clean Ru(0001), reaction Ru(C6H6)(chd) → C12H13Ru* + H* (by C-H scission; Ru(C6H6)(chd) = (benzene)(1,3-cyclohexadiene)ruthenium), lateral cell area: 1.01 nm² by rev-vdW-DF2//r2SCAN+rVV10 (remark: r2SCAN+rVV10 missed its lab check on barriers; crowded by its periodic images) => transition-state energy (relative to the separated reactants) -2.62 eV
boron arsenide (BAs) (F-43m, cubic), 30-degree Shockley partial, Burgers vector 1/6⟨112⟩, line along ⟨110⟩, glide plane (111), core structure: shuffle set, without the glide set's core column, dipole array with cores 16 Å apart by r²SCAN (remark: not checked against measurements) => smallest bond angle (at the B core) 102 degrees, largest bond angle (at the B core) 119 degrees, lowest change in an atom's Voronoi volume from the bulk (at the B core) -4.7 %, highest change in an atom's Voronoi volume from the bulk (at the B core) 28.8 %
Nb5P3 (Pnma, orthorhombic) by optB88-vdW//rev-vdW-DF2 (remark: not checked against measurements) => harmonic free energy of formation at 200 °C (from solid Nb and black phosphorus) -0.834 eV/atom, harmonic free energy of formation at 300 °C (from solid Nb and black phosphorus) -0.827 eV/atom, harmonic free energy of formation at 400 °C (from solid Nb and black phosphorus) -0.821 eV/atom
amorphous Ir35Al65, melt-quenched by GGA-PBEsol (remark: a learned potential made the glass) => shortest distance from Ir to the nearest Ir 2.70 Å, shortest distance from Ir to the nearest Al 2.34 Å, shortest distance from Al to the nearest Al 2.51 Å